Simulation summary

- TmAg2In (Fm-3m): PBEsol bulk modulus 76 GPa
- zirconium niobium carbide Zr2NbC (P63/mmc): PET-OMat-S (machine-learned potential) bulk modulus 137 GPa